Computed values

## bare Ru(0001), reaction HfCl4 → HfCl3* + Cl* at a full inhibitor layer of hexafluoroacetylacetone (enol) (bound by Hhfac → C5HO2F6* + ½ H2; 2.5 per nm²), 1.57 nm² cell, gas at 10 Pa
transition-state theory on r2SCAN+rVV10 results
remark: not checked against measurements; from a constrained structure, not a true saddle; the inhibitors move aside, over an unknown barrier; the top may be a constrained point on the way into the layer; with estimated vibrations
Arrhenius activation energy of the reaction from the adsorbed state at 250 °C: 0.52 eV
log10 of the first-order pre-exponential factor for reaction of the adsorbed species in s⁻¹ at 250 °C: 12.1
log10 of the forward rate constant from the adsorbed state (s⁻¹) at 250 °C: 7.0
log10 of the reverse rate constant in s⁻¹ at 250 °C: 4.3
log10 of forward reaction events per site per second at 250 °C, disregarding the reverse reaction: -2.3

## monoclinic hafnium oxide, Cr on the Hf site, q = +1, S = 1/2, approximately C1 symmetry
r2SCAN on HSE06 geometries results
total net spin on chromium atoms: 1.15 electrons
total net spin on hafnium atoms: 0.02 electrons
total net spin on oxygen atoms: -0.17 electrons

## the Σ29 (520)[001] symmetric tilt grain boundary in fcc Ir
RPBE results
remark: not checked against measurements
work of separation (W_sep): 3.84 J m⁻²

## β-gallium oxide, N on the O site adjacent to N on the O site, q = 0, 3-fold coordinated O site, host O–Ga bond lengths 1.84–1.94 Å
r²SCAN results
remark: such values missed their lab check
initial-state O 1s core-level shift (CLS) in binding energy vs. pristine bulk, mean over 4 atoms 2.7 Å from the defect centre: -0.19 eV
initial-state O 1s core-level shift (CLS) in binding energy vs. pristine bulk, mean over 4 atoms 3.6 Å from the defect centre: 0.04 eV
initial-state O 1s core-level binding energy shift relative to the pristine crystal for an atom 3.9 Å from the defect center: 0.10 eV
initial-state O 1s core-level shift (CLS) in binding energy vs. pristine bulk, mean over 2 atoms 5.1 Å from the defect centre: -0.11 eV

## gas-phase oxidative addition of N2H4 to RhCl(PF3)2 to form Rh(NH2)2Cl(PF3)2
ωB97X-D3(BJ) results
remark: a structure keeps a stray imaginary mode
ΔS‡(298 K, 1 bar) from separated reactants on the triplet surface: -160.0 J/(mol K)
zero-point vibrational energy (ZPVE) contribution to the enthalpy of activation from the isolated reactants on the triplet surface: -5.6 kJ mol⁻¹

## surface reaction Al(Me-amd)Cl(ads) → AlCl(ads) + Me-amd(ads) on NiAl(110) with mixed Al/Ni termination, Me-amd: N,N'-dimethylacetamidinate
harmonic transition-state theory on r2SCAN+rVV10//rev-vdW-DF2 results
remark: the same calculation in rev-vdW-DF2 missed its lab check on barriers; no saddle was found on the path
log10 of the rate constant of the forward reaction in s⁻¹ at 200 °C: 7.1
log10 of the rate constant of the forward reaction in s⁻¹ at 300 °C: 8.2
log10 of the rate constant of the forward reaction in s⁻¹ at 400 °C: 8.8
common logarithm of the rate constant of the back reaction in s⁻¹ per site, at 300 °C and unit coverages: 13.1

## gas-phase dissociation MnCpF⁺ → MnCp + F⁺
ωB97M-V//ωB97X-D3(BJ) results
remark: not checked against measurements
dissociation energy at 0 K: 14.78 eV

## bixbyite In2O3 [Ia-3], La on In's site, C2-symmetric In site, neutral, 1e20 defects/cm³
PBEsol (partly with r2SCAN force constants) + T-matrix and Boltzmann transport results
remark: the same calculation in r2SCAN missed its lab check
mean phonon-defect scattering rate at 0.5 THz (force-constant perturbation only): 0.021 ns⁻¹
mean phonon-defect scattering rate at 1 THz (force-constant perturbation only): 0.35 ns⁻¹
mean phonon-defect scattering rate at 1.5 THz (force-constant perturbation only): 2.5 ns⁻¹
mean phonon-defect scattering rate at 2 THz (force-constant perturbation only): 20 ns⁻¹
mean phonon-defect scattering rate at 3 THz (force-constant perturbation only): 37 ns⁻¹
mean phonon-defect scattering rate at 4 THz (force-constant perturbation only): 24 ns⁻¹

## Mo(110), with half a layer of O in threefold hollows (2×1), surface Mo atom (bonded to O and 10 Mo, and to N of the adsorbate; 1.0 Å below the adsorbate-free surface's top heavy atom) beside intact adsorbed BuNH2, coverage 0.89 per nm²
r2SCAN ΔSCF on r2SCAN+rVV10 geometries results
remark: its lab check passed, but had no case like this
Mo 3d5/2 BE (vs. EF, one-point calibration to experiment): 228.14 eV
Mo 3d5/2 binding energy shift relative to the substrate peak: 0.24 eV
Mo 3d5/2 core-level shift excluding final-state screening, relative to the same line of the substrate: 0.41 eV
core-hole screening contribution to the Mo 3d5/2 BE shift relative to the substrate signal: -0.17 eV

## bare Si(100), with buckled dimers (p(2×2)) versus dried amorphous SiO2, with strained, exposed Si and 1.4 free OH per nm², initial uptake of GeH4 with no inhibitor, at 10 Pa precursor
transition-state theory on r2SCAN+rVV10 (no better than guessing on published processes) results
remark: this method missed its lab check on sticking probabilities; first steps on ideal surfaces, not a film's selectivity; one patch of a glass that a learned potential made; the limits are for a further step that takes 1 s or no time; the slab has a lower form; this approach missed its lab check on selectivity; uptake on bare Si may be too low
lower bound on log₁₀ of the uptake rate on bare Si relative to that on dried SiO2 (T = 400 °C): 4.0
lower bound on log₁₀ of the uptake rate on bare Si relative to that on dried SiO2 (T = 500 °C): 3.5
lower bound on log₁₀ of the uptake rate on bare Si relative to that on dried SiO2 (T = 600 °C): 2.9
upper bound of the log10 uptake rate on bare silicon relative to dried SiO2 at 400 °C: 7.4
upper bound of the log10 uptake rate on bare silicon relative to dried SiO2 at 500 °C: 7.2
upper bound of the log10 uptake rate on bare silicon relative to dried SiO2 at 600 °C: 7.4

## gas-phase ion-pair formation e⁻ + InCl2(Me-amd) → InCl2⁻ + Me-amd⁺ (rearranged) + e⁻, Me-amd: N,N'-dimethylacetamidinato
ωB97M-V//ωB97X-D3(BJ) results
remark: not checked against measurements
0 K thermochemical threshold energy: 8.40 eV

## SiH2 adsorbate on a bare α-Al2O3(0001) slab, molecular adsorption, coverage 0.73 nm⁻²
HSE06-D3//r2SCAN+rVV10 results
remark: not checked against measurements; at best metastable, as a reacted form is lower in r2SCAN+rVV10
adsorption energy, negative when adsorption is favourable: -2.51 eV

## AlHCl* dissociation to AlCl* + H* on the CoAl(110) surface exposing both Al and Co
optB88-vdW//rev-vdW-DF2 results
remark: this method puts whole depositions too far uphill
ΔE_rxn (species adsorbed separately): -0.15 eV

## GaN (gallium nitride) [F-43m, No. 216], Y_Ga at the ISF on the (111) plane, charge state 0
PBEsol on r2SCAN geometries results
remark: not checked against measurements
E_seg at the site nearest the fault plane, negative for binding: -0.145 eV

## lutetium adatom on the aluminum/lutetium-terminated (100) face of L1_2-ordered Al3Lu, lowest-energy termination, no surface reconstruction
r²SCAN results
remark: not checked against measurements; uses lower magnetic states in which it wasn't relaxed
effective formation energy (stoichiometric bulk reference, 300 °C): 2.92 eV

## interstitial N at the coincidence interface of B20 CoSi(001) with Ru(0001), area per solute 0.96 nm², surface cell ratio 5:15, relative rotation 11.6°, residual Ru strain 2.5% / -1.4%
RPBE results
remark: not checked against measurements; an idealized interface, with no sites tried inside the Ru; the interface was relaxed in a higher electronic state
E_seg,min (bulk interstitial reference in CoSi, negative = bound): -2.03 eV

## isolated system of one neutral scandium atom and one neutral chromium atom, lowest-lying state found, central collision (b = 0), energy in the centre-of-mass frame
scalar-relativistic ωB97M-V results
remark: not checked against measurements
minimum interatomic separation R_min in a collision at 1 eV: 1.770 Å
minimum interatomic separation R_min in a collision at 3 eV: 1.557 Å
minimum interatomic separation R_min in a collision at 10 eV: 1.353 Å
minimum interatomic separation R_min in a collision at 30 eV: 1.146 Å
minimum interatomic separation R_min in a collision at 100 eV: 0.902 Å
minimum interatomic separation R_min in a collision at 300 eV: 0.693 Å

## gas-phase reaction Si(OMe)4 + H2O → Si(OH)(OMe)3 + MeOH
transition-state theory on PBE0-D3(BJ) results
remark: not checked against measurements; the barrier from the reactants' complex may be much higher
log10 of the rate per molecule in s⁻¹ at a co-reactant partial pressure of 100 Pa and 200 °C: -7.8
log10 of the rate per molecule in s⁻¹ at a co-reactant partial pressure of 100 Pa and 300 °C: -6.1
log10 of the rate per molecule in s⁻¹ at a co-reactant partial pressure of 100 Pa and 400 °C: -4.8

## polar o-Hf0.5Zr0.5O2 with 6.25% of the cations replaced by Sc and 1.56% of the O sites left vacant as compensation, on a (111) polar-phase template at +1% epitaxial strain, in its own energetically favored orientation, one Hf15Zr15Sc2O63 quasirandom configuration
DFT-LDA results
remark: not checked against measurements
calculated band gap Eg (counting any defect levels): 3.47 eV

## H-covered Si(111) at 5.2 H atoms/nm², starting from the clean (2×2) reconstruction with adatoms and rest atoms, lateral cell area of 1.53 nm²
r2SCAN+rVV10 results
remark: a rebuilt layer, which a real surface needn't reach; from a provisional projection
average H–Si ICOHP of added H bonded to 1 Si: -5.99 eV
mean H-Si bond order (ICOBI) for added H bonded to 1 Si: 0.93

## amorphous mixed oxide of indium, gallium and zinc in the atomic proportions 4:2:3, In atom (bonded to 5 O; 3.33 Å from the defect) at an O vacancy holding one H (charge +1; as H on metal; the missing O was bonded to 3 In; nearest metals In at 2.0 Å, In at 2.5 Å, Zn at 2.8 Å, In at 2.9 Å and In at 3.3 Å)
HSE06 on r2SCAN geometries results
remark: such values missed their lab check, which had only other elements; a learned potential made the glass
¹¹⁵In nuclear quadrupole coupling constant (C_Q): 205 MHz

## LuZn12 [I4/mmm], r2SCAN structure
r2SCAN+SOC results
average Fermi velocity: 11.2 ×10⁵ m/s

## hydrogenated amorphous silicon, with 10% H (modelled as H12Si108), reaction Si-Si + NH3 → Si-NH2 + H-Si of one molecule with one Si-Si bond, at one 2.37 Å bond picked as typical, with the attacked Si bonded to 4 Si, and the leaving Si to 4 Si at angles of 90°, 96° and 116° to the bond, with the molecule beside it, before it reacts
r2SCAN+rVV10 results
remark: a learned potential made the glass; other bonds change too
r(Si_attacked···Si_leaving): 2.41 Å
Si–N_mol distance at the attacked Si: 3.12 Å
r(N_mol···H_transferred): 1.03 Å
Si(leaving)–H(transferred) distance: 3.73 Å

## amorphous Ga-Zn oxide (Ga:Zn = 1:2), Zn atom (bonded to 4 O at 1.95 to 2.15 Å), defect-free, quenched sample 1
r²SCAN results
remark: such values missed their lab check; a learned potential made the glass
⁶⁷Zn quadrupole coupling constant (C_Q): 23.4 MHz
ηQ: 0.47